Relaxed structures from a DFT study of C on O's site next to a vacancy of O in Al2O3 (R-3c)

They can include metastable forms, forms that only their symmetry keeps from distorting, and reference structures, such as a clean host or a free molecule. Many lattices were held, and may come from another functional. Learned potentials proposed many of the starting structures, and made any amorphous part.

A supercell with the defect (32 Al, 1 C and 46 O atoms, charge -1, net moment 1 μB), relaxed in r2SCAN:
79
Lattice="4.7596 8.2438 0 9.5191 0 0 4.7596 -2.7479 -8.6642" pbc="T T T"
Al 9.541 -0.013 -8.441
Al 14.277 -0.007 -8.43
Al 11.9 4.131 -8.425
Al 16.659 4.113 -8.418
O 7.915 -0.109 -7.689
O 14.965 1.524 -7.65
O 5.675 -1.402 -7.639
O 10.459 -1.38 -7.588
O 12.631 -0.111 -7.573
O 10.249 1.482 -7.581
O 8.06 2.712 -7.559
O 12.806 2.757 -7.584
O 10.241 4.003 -7.59
O 15.003 4.02 -7.596
O 12.635 5.604 -7.573
O 17.393 5.601 -7.58
Al 7.067 1.308 -6.8
Al 11.904 1.379 -6.731
Al 9.535 5.509 -6.741
Al 14.296 5.491 -6.738
Al 9.531 2.765 -6.277
Al 7.173 -1.383 -6.225
Al 11.904 -1.369 -6.248
Al 14.296 2.745 -6.249
O 4.032 -1.5 -5.415
O 8.865 -1.532 -5.425
O 11.149 0.112 -5.415
C 6.572 0.158 -5.403
O 13.331 1.389 -5.414
O 11.167 2.634 -5.421
O 6.404 2.751 -5.42
O 8.799 4.227 -5.417
O 13.556 4.228 -5.411
O 10.973 5.442 -5.432
O 15.763 5.504 -5.411
Al 4.84 0.013 -4.622
Al 9.457 -0.009 -4.558
Al 7.154 4.138 -4.58
Al 11.902 4.113 -4.578
Al 11.901 1.356 -4.099
Al 9.532 5.508 -4.097
Al 14.293 5.493 -4.096
Al 7.035 1.374 -4.048
O 3.295 -0.007 -3.258
O 10.245 1.27 -3.262
O 7.87 2.844 -3.272
O 12.612 2.867 -3.253
O 7.871 5.379 -3.251
O 12.626 5.392 -3.257
O 8.108 0.02 -3.157
O 5.443 1.302 -3.163
O 5.682 4.133 -3.229
O 10.436 4.124 -3.25
O 10.224 6.961 -3.195
O 15.01 6.977 -3.238
Al 9.513 2.747 -2.415
Al 4.732 2.769 -2.391
Al 7.143 6.874 -2.414
Al 11.895 6.88 -2.413
Al 4.751 0.007 -1.94
Al 9.522 -0.004 -1.906
Al 7.132 4.125 -1.934
Al 11.887 4.129 -1.936
O 1.657 -0.111 -1.086
O 6.412 -0.115 -1.075
O 4.027 1.48 -1.089
O 8.788 1.496 -1.077
O 6.225 2.758 -1.066
O 10.969 2.753 -1.1
O 4.036 4.022 -1.107
O 8.776 4.011 -1.105
O 6.411 5.609 -1.082
O 11.176 5.608 -1.08
O 8.586 6.874 -1.081
O 13.359 6.857 -1.056
Al 9.506 5.501 -0.252
Al 2.388 1.387 -0.232
Al 7.143 1.366 -0.235
Al 4.764 5.486 -0.244

A supercell with the defect (32 Al, 1 C and 46 O atoms, charge -1, net moment 1 μB), relaxed in HSE06:
79
Lattice="4.7596 8.2438 0 9.5191 0 0 4.7596 -2.7479 -8.6642" pbc="T T T"
Al 9.541 -0.014 -8.439
Al 14.275 -0.007 -8.429
Al 11.9 4.132 -8.424
Al 16.659 4.113 -8.418
O 7.916 -0.109 -7.69
O 14.962 1.524 -7.652
O 5.675 -1.401 -7.639
O 10.459 -1.381 -7.588
O 12.63 -0.112 -7.573
O 10.249 1.483 -7.581
O 8.06 2.711 -7.557
O 12.806 2.759 -7.584
O 10.241 4.004 -7.59
O 15.003 4.02 -7.596
O 12.635 5.605 -7.571
O 17.393 5.601 -7.581
Al 7.063 1.306 -6.806
Al 11.904 1.38 -6.732
Al 9.535 5.511 -6.742
Al 14.296 5.49 -6.738
Al 9.534 2.769 -6.279
Al 7.174 -1.383 -6.219
Al 11.903 -1.369 -6.248
Al 14.297 2.745 -6.247
O 4.031 -1.502 -5.416
O 8.868 -1.531 -5.422
O 11.149 0.113 -5.415
C 6.576 0.162 -5.403
O 13.329 1.39 -5.415
O 11.166 2.634 -5.421
O 6.403 2.753 -5.419
O 8.799 4.226 -5.417
O 13.556 4.228 -5.411
O 10.972 5.442 -5.431
O 15.763 5.504 -5.411
Al 4.841 0.013 -4.63
Al 9.463 -0.013 -4.555
Al 7.154 4.138 -4.582
Al 11.901 4.113 -4.578
Al 11.901 1.356 -4.098
Al 9.532 5.508 -4.096
Al 14.293 5.492 -4.095
Al 7.034 1.375 -4.044
O 3.296 -0.008 -3.259
O 10.246 1.269 -3.262
O 7.87 2.843 -3.272
O 12.611 2.867 -3.253
O 7.871 5.378 -3.251
O 12.626 5.392 -3.256
O 8.113 0.018 -3.157
O 5.442 1.303 -3.162
O 5.682 4.133 -3.227
O 10.436 4.124 -3.249
O 10.226 6.962 -3.197
O 15.012 6.976 -3.237
Al 9.514 2.746 -2.416
Al 4.731 2.77 -2.391
Al 7.145 6.874 -2.415
Al 11.895 6.88 -2.415
Al 4.751 0.008 -1.942
Al 9.522 -0.005 -1.903
Al 7.131 4.125 -1.932
Al 11.886 4.129 -1.934
O 1.658 -0.111 -1.085
O 6.413 -0.116 -1.077
O 4.027 1.48 -1.089
O 8.788 1.496 -1.077
O 6.225 2.758 -1.065
O 10.968 2.753 -1.1
O 4.035 4.022 -1.108
O 8.776 4.01 -1.105
O 6.412 5.609 -1.082
O 11.176 5.608 -1.08
O 8.587 6.875 -1.082
O 13.359 6.856 -1.055
Al 9.505 5.501 -0.254
Al 2.389 1.388 -0.231
Al 7.142 1.365 -0.236
Al 4.764 5.485 -0.246

A supercell with the defect (32 Al, 1 C and 46 O atoms, charge -1, net moment 1 μB), relaxed in PBEsol:
79
Lattice="4.7596 8.2438 0 9.5191 0 0 4.7596 -2.7479 -8.6642" pbc="T T T"
Al 9.542 -0.014 -8.439
Al 14.278 -0.007 -8.425
Al 11.897 4.129 -8.422
Al 16.659 4.113 -8.418
O 7.914 -0.112 -7.686
O 5.677 -1.405 -7.636
O 10.46 -1.382 -7.589
O 12.63 -0.113 -7.573
O 10.248 1.481 -7.58
O 14.966 1.524 -7.647
O 8.061 2.712 -7.561
O 12.808 2.756 -7.583
O 10.239 3.998 -7.588
O 15.003 4.017 -7.595
O 12.634 5.603 -7.575
O 17.392 5.602 -7.58
Al 7.074 1.309 -6.799
Al 11.903 1.378 -6.733
Al 9.533 5.502 -6.742
Al 14.296 5.489 -6.74
Al 9.522 2.749 -6.263
Al 7.169 -1.389 -6.23
Al 11.903 -1.368 -6.246
Al 14.298 2.74 -6.247
O 4.032 -1.502 -5.414
O 8.862 -1.531 -5.427
O 11.147 0.115 -5.417
C 6.571 0.154 -5.404
O 13.332 1.387 -5.413
O 11.167 2.63 -5.419
O 6.414 2.746 -5.42
O 8.798 4.227 -5.415
O 13.559 4.228 -5.411
O 10.971 5.438 -5.433
O 15.761 5.505 -5.411
Al 4.837 0.011 -4.615
Al 9.441 0.011 -4.579
Al 7.154 4.142 -4.578
Al 11.903 4.112 -4.579
Al 7.037 1.383 -4.051
Al 11.898 1.355 -4.097
Al 9.533 5.507 -4.095
Al 14.293 5.5 -4.094
O 3.298 -0.008 -3.26
O 10.243 1.271 -3.262
O 7.869 2.85 -3.269
O 12.611 2.867 -3.252
O 12.626 5.392 -3.258
O 8.103 0.028 -3.162
O 5.442 1.301 -3.165
O 5.683 4.135 -3.23
O 10.438 4.125 -3.249
O 7.871 5.38 -3.25
O 10.222 6.962 -3.194
O 15.007 6.984 -3.24
Al 9.514 2.748 -2.414
Al 4.733 2.771 -2.394
Al 7.141 6.875 -2.417
Al 11.895 6.882 -2.417
Al 4.751 0.006 -1.936
Al 9.523 -0.003 -1.91
Al 7.133 4.126 -1.93
Al 11.888 4.13 -1.932
O 1.658 -0.112 -1.087
O 6.412 -0.117 -1.076
O 4.028 1.481 -1.089
O 8.79 1.497 -1.078
O 6.225 2.758 -1.067
O 10.968 2.753 -1.098
O 4.036 4.021 -1.106
O 8.778 4.01 -1.102
O 6.412 5.61 -1.082
O 11.176 5.609 -1.08
O 8.585 6.875 -1.08
O 13.357 6.858 -1.059
Al 9.506 5.502 -0.255
Al 2.388 1.385 -0.236
Al 7.144 1.365 -0.238
Al 4.763 5.488 -0.243

A supercell with the defect (32 Al, 1 C and 46 O atoms, charge -1, net moment 1 μB), relaxed in RPBE:
79
Lattice="4.7596 8.2438 0 9.5191 0 0 4.7596 -2.7479 -8.6642" pbc="T T T"
Al 9.542 -0.015 -8.44
Al 14.279 -0.008 -8.424
Al 11.896 4.128 -8.422
Al 16.659 4.112 -8.417
O 7.918 -0.109 -7.682
O 5.674 -1.403 -7.631
O 10.456 -1.383 -7.59
O 12.632 -0.11 -7.573
O 10.247 1.474 -7.576
O 14.969 1.518 -7.643
O 8.056 2.709 -7.556
O 12.804 2.756 -7.582
O 10.241 3.999 -7.587
O 15.005 4.019 -7.594
O 12.636 5.599 -7.575
O 17.395 5.596 -7.578
Al 7.077 1.307 -6.793
Al 11.903 1.379 -6.732
Al 9.534 5.498 -6.741
Al 14.295 5.489 -6.739
Al 9.514 2.737 -6.254
Al 7.168 -1.388 -6.23
Al 11.903 -1.366 -6.246
Al 14.3 2.74 -6.246
O 4.032 -1.497 -5.414
O 8.859 -1.523 -5.429
O 11.139 0.114 -5.419
C 6.575 0.152 -5.403
O 13.338 1.384 -5.413
O 11.163 2.632 -5.418
O 6.415 2.746 -5.42
O 8.797 4.219 -5.413
O 13.558 4.225 -5.411
O 10.975 5.44 -5.432
O 15.765 5.506 -5.411
Al 4.844 0.011 -4.617
Al 9.423 0.03 -4.596
Al 7.153 4.143 -4.578
Al 11.904 4.111 -4.579
Al 7.039 1.385 -4.056
Al 11.897 1.353 -4.097
Al 9.533 5.507 -4.095
Al 14.293 5.507 -4.093
O 3.294 -0.008 -3.26
O 10.239 1.278 -3.269
O 7.873 2.846 -3.272
O 12.612 2.863 -3.253
O 12.628 5.397 -3.258
O 8.097 0.03 -3.166
O 5.445 1.305 -3.169
O 5.679 4.136 -3.231
O 10.434 4.126 -3.247
O 7.873 5.383 -3.249
O 10.226 6.96 -3.197
O 15.008 6.983 -3.239
Al 9.514 2.748 -2.414
Al 4.733 2.772 -2.395
Al 7.139 6.875 -2.417
Al 11.896 6.883 -2.417
Al 4.751 0.006 -1.937
Al 9.523 -0.005 -1.917
Al 7.133 4.126 -1.93
Al 11.888 4.13 -1.932
O 1.655 -0.107 -1.088
O 6.41 -0.113 -1.077
O 4.026 1.478 -1.089
O 8.789 1.492 -1.078
O 6.23 2.758 -1.068
O 10.973 2.752 -1.098
O 4.035 4.025 -1.105
O 8.777 4.013 -1.101
O 6.409 5.606 -1.08
O 11.174 5.605 -1.079
O 8.589 6.874 -1.08
O 13.36 6.858 -1.059
Al 9.506 5.501 -0.253
Al 2.389 1.385 -0.235
Al 7.145 1.364 -0.238
Al 4.763 5.488 -0.239
